r2SCAN predicts that a (100)-oriented tetragonal SrHfO$_{3}$ surface (I4/mcm, tetragonal) has a surface energy of 1.38 J/m2.

PBEsol predicts that a (114)-oriented Nd$_{2}$CuGa$_{3}$ surface (Imm2, orthorhombic) has a surface energy of 1.26 J/m2.

PBEsol predicts that the (11-1) surface of Ni2GaSi (P21/m) (no spin) has a surface energy of 1.67 J/m2.

r2SCAN gives a (02$\bar{2}$1)-oriented Sc$_{2}$Fe$_{3}$Co surface (R$\bar{3}$m, rhombohedral) a surface energy of 2.16 J/m2.

r2SCAN gives a (331)-oriented Hf$_{2}$ReCo surface (Fm$\bar{3}$m, cubic) a surface energy of 2.69 J/m2.

r2SCAN gives the (101) surface of Ag47S24I (P2/m) (another cut) (remark: may be polar) a surface energy of 0.29 J/m2.

r2SCAN gives a (311)-oriented Os$_{2}$VAl surface (Fm$\bar{3}$m, cubic) a surface energy of 3.58 J/m2.

r2SCAN gives a (20$\bar{1}$)-oriented Be$_{2}$B$_{2}$PN$_{5}$ surface (C2, monoclinic) a surface energy of 2.46 J/m2.

r2SCAN+rVV10 predicts that a (112)-oriented W$_{2}$Fe$_{2}$GaSb surface (I$\bar{4}$2d, tetragonal) (nonmagnetic calculation) (remark: may be polar) has a surface energy of 2.68 J/m2.

r2SCAN gives the (0001) surface of CsHf8N11 (P-3m1) (remark: may be polar) a surface energy of 0.29 J/m2.

r2SCAN gives a (110)-oriented Sr$_{2}$HfTaO$_{6}$ surface (P2$_{1}$/c, monoclinic) a surface energy of 1.16 J/m2.

r2SCAN+rVV10 predicts that the (001) surface of Hg2ScIn3Sn2S12 (C2/m) has a surface energy of 0.44 J/m2.

r2SCAN predicts that the (10-17) surface of Pd2GaSn3 (R-3m) has a surface energy of 0.67 J/m2.

r2SCAN gives a (10$\bar{1}$1)-oriented Ca$_{3}$PbO surface (P6$_{3}$/mmc, hexagonal) (remark: may be polar) a surface energy of 0.91 J/m2.

r2SCAN gives the (001) surface of Zr6Ni7Sn6 (C222) a surface energy of 1.87 J/m2.

r2SCAN gives the (342) surface of LiZn3InS5 (P1) a surface energy of 0.58 J/m2.

r2SCAN+rVV10 predicts that a (111)-oriented NiIrGe$_{2}$ surface (P2$_{1}$/m, monoclinic) (nonmagnetic calculation) has a surface energy of 1.78 J/m2.

r2SCAN gives a (100)-oriented zinc blende Ge$_{0.5}$Si$_{0.5}$ surface (remark: may be polar) a surface energy of 1.33 J/m2.

r2SCAN predicts that the (100) surface of TiSi39C40 (Pm) (remark: may be polar) has a surface energy of 3.10 J/m2.

r2SCAN gives a (01$\bar{1}$8)-oriented Zn$_{8}$Al$_{7}$SbAs$_{8}$S$_{8}$ surface (R3m, rhombohedral) a surface energy of 0.55 J/m2.

r2SCAN+U gives the (001) surface of Ca7Mn8Si17O48 (P1) (remark: perhaps lowered by a distortion) a surface energy of 0.85 J/m2.

r2SCAN+rVV10 gives the (110) surface of (CO$_{2}$)(SO$_{2}$F$_{2}$) (P$\bar{4}$2$_{1}$m, tetragonal) a surface energy of 0.12 J/m2.

r2SCAN gives a (001)-oriented NiCu$_{2}$Au$_{5}$ surface (P4/mmm, tetragonal) (nonmagnetic calculation) a surface energy of 1.16 J/m2.

r2SCAN predicts that a (111)-oriented Ho$_{3}$Ga$_{5}$ surface (Cmcm, orthorhombic) has a surface energy of 1.21 J/m2.